compound; symmetry; theory; result
Ca₂FePt₃Si₄; P-4m2, #115; r2SCAN; "Fermi-level density of states g(E_F) in the presence of SOC 0.38 per eV per atom; cohesive energy per atom with spin-orbit coupling (SOC) 5.14 eV/atom"
Sc3Hf2Si4; P41212; r2SCAN; "Fermi-level density of states g(E_F) in the presence of SOC 0.61 per eV per atom; cohesive energy per atom with spin-orbit coupling (SOC) 5.57 eV/atom"
NbPt₈Al₂; C2/m, #12; r2SCAN; "Fermi-level density of states g(E_F) in the presence of SOC 0.62 per eV per atom; cohesive energy per atom with spin-orbit coupling (SOC) 5.66 eV/atom"
Pd4InSb3; Imm2; r2SCAN; Fermi-level density of states g(E_F) in the presence of SOC 0.38 per eV per atom